Simulation summary

We ran optB88-vdW on substitutional Mn on the Ti site (MnTi) (site 2 of 3) in tetragonal Al9Nb3Ti4 in #123 (1 in 8) (remark: doubtful: it includes the strain energy of another functional's geometry) and found that its substitution energy is 0.52 eV.

When the (10-10) surface plane of trigonal InAl2N3 in #164 (10.5 Å film) is calculated with PBE, the workfunction is 4.49 eV.

When trigonal GeSi2C2Sn in #156 is calculated with PBE, the bulk modulus K is 107 GPa.

We ran LDA on substitutional Ni on the Ir site (NiIr) in tetragonal Al2RhIrRu2Ti2 in #107 (1 in 4) and found that its DOS near E_F (about ±0.4 eV) is 0.366 states/eV per atom.

We ran PBE on the (10-10) surface plane of hexagonal close-packed strontium (10.9 Å film) and found that its DOS near E_F (about ±0.2 eV) is 1.417 states/eV per atom.

We ran revPBE+D3(BJ) on a two-dimensional crystal of monoclinic BiSb5Se3Te6 in #8 (1 layer) (remark: doubtful: it includes the strain energy of another functional's geometry) and found that its formation energy from the elements is -0.09 eV atom⁻¹.

We ran LDA on a sheet of BN in P-6m2 (1 layer) and found that its conduction band minimum below the vacuum level is 1.48 eV. Measurements on BN (cubic, F-43m) find an electron affinity of -0.3 eV.

When Sn2SiGe3 in P3m1 is calculated with MACE-MPA-0 (machine-learned potential), the formation energy from the elements is 0.07 eV atom⁻¹.

When the (110) surface plane of rocksalt barium sulphide (11.2 Å film) is calculated with HSE06, the ionization potential is 4.27 eV. Measurements on BaS (cubic, Fm-3m) find an ionisation energy of 4.9 eV (298 K, photoelectric threshold).

We ran LDA on a neutral S-on-Se antisite in NbSSe in P-6m2 (24-atom cell) (remark: doubtful) and found that its DOS near E_F (about ±0.4 eV) is 0.701 states/eV per atom.

When the (100) surface of B-type Sc2O3 in C2/m (10.8 Å film) is calculated with PBEsol, the mean nearest-neighbour distance is 2.053 Å, the height difference between the highest and lowest nuclei in the film is 9.765 Å and the shortest interatomic distance d_min is 1.999 Å.

We ran LDA on a film with its surfaces parallel to the (110) planes of PtNi (about 8 Å thick ({100} on the underlying cubic axes)) and found that its net spin moment is 0.41 μB/atom.

We ran HSE06@PBE on the (100) surface of Ge2Si in C2/m (17.8 Å film, hydrogen-capped) and found that its theoretical direct band gap is 1.419 eV.

We ran r2SCAN on a neutral In-on-Al antisite (InAl) (site 2 of 2) in trigonal AlIn2N3 in #156 (36-atom cell) and found that its average outward relaxation of the first-neighbor shell around the defect is 0.214 Å and its largest host-atom relaxation distance is 0.234 Å.

When P substituting for O (3-fold site) in Mg2C2O3Se3 in C2 (1 in 9) is calculated with PBE, the lattice parameter a is 8.818 Å, the lattice parameter b is 7.709 Å, the c is 6.407 Å, the mean dopant–nearest-neighbour distance is 1.696 Å and the relative change in volume per atom is 5.420 %.

We ran PBEsol on rhombohedral Pt2KSe3 in #166 and found that its average volume per atom is 25.1 Å3/atom.

When rhombohedral Ga2InScO6 in #146 is calculated with SevenNet-0 (machine-learned potential), the G_VRH is 62.61 GPa, the E_Hill is 166.3 GPa, the C11 is 286.5 GPa, the C12 is 148.0 GPa, the C13 is 99.36 GPa and the C33 is 214.8 GPa.

When the (11-20) surface plane of rhombohedral BiAgPI in #160 (8.1 Å film) is calculated with PBEsol+D3(BJ), the conduction band minimum below the vacuum level is 4.20 eV.

When a two-dimensional crystal of monoclinic Mo2S3Se in #11 (3 layers) is calculated with r²SCAN+rVV10 (remark: doubtful), the conduction band minimum below the vacuum level is 4.14 eV.

When Te5Se in C2 is calculated with LDA, the average volume per atom is 29.9 Å3/atom.

When a two-dimensional crystal of rhombohedral Ce2TeI2 in #166 (2 layers) is calculated with PBE+D3(BJ), the cleavage energy E_cl is 0.27 J/m^2.

We ran PBE+D3(BJ) on rhombohedral InSbTe3 in #160 and found that its lattice parameter a is 4.275 Å and its c is 29.16 Å.

When the (110) surface of B2 NiAl in Pm-3m (8.2 Å film) is calculated with MEAM (force field), the surface energy σ is 1.65 J/m^2.

We ran PBEsol on tetragonal TaP4 in #123 and found that its average volume per atom is 16.3 Å3/atom.

When hexagonal Sn2CuAu in #187 is calculated with PBEsol, the C33 is 169.9 GPa, the C44 is 42.56 GPa, the polycrystalline Poisson's ratio ν (Hill average) is 0.352, the polycrystalline longitudinal sound velocity is 3.612 km s⁻¹, the shear sound speed (polycrystalline) is 1.726 km s⁻¹ and the θ_D from elastic constants is 211.7 K.

We ran PBE on the (100) surface plane of tetragonal hafnium germanate (HfGeO4) in #119 (3.8 Å film) (remark: doubtful: it includes the strain energy of another functional's geometry) and found that its surface energy σ is 0.78 J/m^2.

When the (11-20) surface plane of rhombohedral lithium gallium telluride (LiGaTe2) in #160 (8.7 Å film) is calculated with RPBE (remark: doubtful: it includes the strain energy of another functional's geometry), the surface energy σ is 0.08 J/m^2.

When Ta2VN3 in P-62m is calculated with SevenNet-0 (machine-learned potential), the wavenumber of the lowest-lying optical phonon at the Brillouin zone centre (negative if imaginary) is 59.69 cm^-1.

When Sc2TiSiO7 in Cm is calculated with revTPSS (remark: doubtful: it includes the strain energy of another functional's geometry), the formation energy from the elements is -3.22 eV atom⁻¹.

When substitutional Na on the Sr site (NaSr) (site 2 of 2) in rhombohedral Sr3BaF8 in #166 (1 in 9) is calculated with PBE+D3(BJ), the total spin magnetic moment of the cell is 1 μ_B and the largest atomic spin magnetic moment is 0.078 μ_B.

We ran MACE-MPA-0+D3(BJ) (machine-learned potential) on the (001) surface plane of FeSi-type cobalt monosilicide (11.0 Å film) and found that its surface energy σ is 2.85 J/m^2.

When cubic B4As3N in #215 is calculated with LDA, the average volume per atom is 11.1 Å3/atom.